At the r2SCAN meta-GGA level, an O atom (bonded to 2 Ga and 1 Zn at 1.80 to 2.06 Å) in InGaZnO<sub>4</sub> in the amorphous phase (melt-quench model no. 2, without defects) (remark: such values missed their lab check; a learned potential made the glass) shows a ¹⁷O quadrupole coupling C_Q (eQV_zz/h) of 5.60 MHz and a quadrupolar asymmetry parameter η<sub>Q</sub> of 0.36.